First-principles data

Au$_{3}$Ag (No. 139), substitutional lithium on the gold site ($\mathrm{Li_{Au}}$) (site 1 of 2), site fraction 1/24
functional: HISS
D(E) averaged from about 0.4 eV below to about 0.4 eV above E$_{F}$: 0.227 states/eV per atom

Ni$_{3}$AgIn$_{2}$ (No. 187), neutral silver antisite on the nickel site ($\mathrm{Ag_{Ni}}$), supercell size: 36 atoms
functional: PBEsol
D(E) averaged from about 0.4 eV below to about 0.4 eV above E$_{F}$: 0.672 states/eV per atom

Sc$_{4}$PdPt$_{17}$Bi$_{2}$ (No. 107)
functional: r2SCAN+SOC
D(E) averaged from about 0.4 eV below to about 0.4 eV above E$_{F}$: 0.484 states/eV per atom

A15 Cr$_{3}$Rh, substitutional yttrium on the rhodium site ($\mathrm{Y_{Rh}}$), 25% Y doping
functional: HSE12
D(E) averaged from about 0.4 eV below to about 0.4 eV above E$_{F}$: 0.681 states/eV per atom

NbAuAl (No. 187), substitutional germanium on the aluminum site ($\mathrm{Ge_{Al}}$), site fraction 1/12
functional: HSE06
D(E) averaged from about 0.4 eV below to about 0.4 eV above E$_{F}$: 0.461 states/eV per atom

Ag$_{3}$GeS$_{4}$ (No. 31)
functional: PBEsol
D(E) averaged from about 0.4 eV below to about 0.4 eV above E$_{F}$: 0.558 states/eV per atom
G$_{VRH}$: 13.20 GPa
Young's modulus E in the Hill approximation: 37.18 GPa
ν (Hill average): 0.408
polycrystalline P-wave velocity: 4.099 km/s
aggregate shear-wave velocity V$_{S}$: 1.616 km/s

HfMoGe (P31m), Sc substituting for Hf, 1 in 9
functional: HSE06
D(E) averaged from about 0.4 eV below to about 0.4 eV above E$_{F}$: 0.610 states/eV per atom

RuCoCu$_{2}$ (No. 123), substitutional manganese on the cobalt site ($\mathrm{Mn_{Co}}$), site fraction 1/9
functional: PBEsol
D(E) averaged from about 0.4 eV below to about 0.4 eV above E$_{F}$: 1.119 states/eV per atom
degree of spin polarisation around E$_{F}$: -28.33 %
net spin magnetisation per cell: 18.74 μB
maximum local spin moment: 3.267 μB

HfCrAlC (No. 187), neutral interstitial aluminum ($\mathrm{Al_{i}}$), supercell size: 32 atoms
functional: r2SCAN
D(E) averaged from about 0.4 eV below to about 0.4 eV above E$_{F}$: 0.327 states/eV per atom
degree of spin polarisation around E$_{F}$: 13.86 %
maximum local spin moment: 2.014 μB

La$_{2}$CoSi (No. 160), neutral vacant silicon site ($\mathrm{Va_{Si}}$), supercell size: 28 atoms
functional: v2-sregTM
D(E) averaged from about 0.4 eV below to about 0.4 eV above E$_{F}$: 1.171 states/eV per atom

Zr$_{2}$VAl$_{3}$ (No. 166), substitutional zinc on the aluminum site ($\mathrm{Zn_{Al}}$), site fraction 1/12
functional: PBEsol
D(E) averaged from about 0.4 eV below to about 0.4 eV above E$_{F}$: 0.888 states/eV per atom

Pt$_{5}$Cu$_{3}$ (No. 1)
functional: HSE06
D(E) averaged from about 0.4 eV below to about 0.4 eV above E$_{F}$: 0.547 states/eV per atom